Calculated properties

compound, space group, system, theory, remark, formation energy [eV per atom], expt.
CoW, "P-6m2, hexagonal", -, DFT-PBE, -, 0.23, -
In2Ni4Zr2CdMg, "Amm2, orthorhombic", -, DFT-PBEsol, -, -0.28, -
Sb4SSe2Te3, Cm, -, PBE+D3(BJ), -, -0.23, -
BiMg3, "Pm-3m, cubic", -, PET-MAD-S 1.6 (machine-learned potential), -, -0.12, -
CsTl3Sn2Cl12, P-4m2, -, PET-OMat-S (machine-learned potential), -, -1.34, -
Mo3Te5Se, -, sheet, DFT-PBEsol, -, -0.34, -
Co2TiHfSb2, "R3m, rhombohedral", -, DFT-r2SCAN, doubtful: it includes the strain energy of another functional's geometry, -0.68, -
MoWTe4, "Pmn2_1, orthorhombic", -, PBE+D3(BJ), -, -0.16, -
Ta3Mn3Sn2, P-6m2, -, PET-OMat-S (machine-learned potential), -, 0.09, -
SnO2 (tin(IV) oxide), "P3_121, trigonal", -, DFT-r2SCAN, doubtful: it includes the strain energy of another functional's geometry, -1.51, "SnO2 (rutile, P42/mnm): formation enthalpy = -138.8 kcal/mol"
BiSbTe3, Cm, "sheet, 1 layer", DFT (LDA), doubtful: it includes the strain energy of another functional's geometry, -0.10, -
Al6Te3Se2S, -, sheet, DFT-PBEsol, -, -0.47, -
W4InAlAg2O16, "P2, monoclinic", -, DFT-PBEsol, -, -1.96, -
B3P2N, "Cmcm, orthorhombic", -, DFT-r2SCAN, doubtful: it includes the strain energy of another functional's geometry, -0.37, -
Zr2HfSe6, "P-31m, trigonal", "2D slab, 1L", r²SCAN+rVV10, doubtful: it includes the strain energy of another functional's geometry, -1.49, -
NiCoGeSi, "Pmc2_1, orthorhombic", -, DFT (LDA), doubtful: it includes the strain energy of another functional's geometry, -0.50, -
LiNa3Cl4, "P-43m, cubic", -, DFT-PBE, -, -1.78, -
SnGe, "P6_3mc, hexagonal", -, PET-OMat-S (machine-learned potential), -, 0.03, -
PbSb2O6, P-31m, -, DFT-r2SCAN, doubtful: it includes the strain energy of another functional's geometry, -1.57, -
Ga2Sc3YN6, "Pmm2, orthorhombic", -, PET-OMAD-S (machine-learned potential), -, -1.33, -
TlCsI3, "Pm-3m, cubic", -, DFT-PBE, -, -1.00, -
1T-hafnium(IV) selenide, -, "2D slab, 1L", PBE+D3(BJ), -, -1.23, -
rock-salt columbium carbide, -, -, DFT-PBE, -, -0.64, "formation enthalpy = -33 kcal/mol, or -0.716 eV/atom (NaCl type, 298 K)"
TaCu3S2Te2, "Cmm2, orthorhombic", -, DFT-PBE, -, -0.45, -